First-principles data

At the DFT-PBEsol level, a single Ru adatom on Ru(0001) with Al in a quarter of its top layer (remark: functionals disagree on its spin; the added element's arrangement is assumed) shows a shortest distance to an Ru atom at the most stable adsorption site of 2.35 angstrom, a z_ad − z_top(clean) at the lowest-energy site of 1.50 angstrom, a q_Bader at the most stable adsorption site of -0.09 e and an adatom local spin magnetic moment, magnitude, by Hirshfeld analysis at the energetically most favorable site of 0.00 μ_B.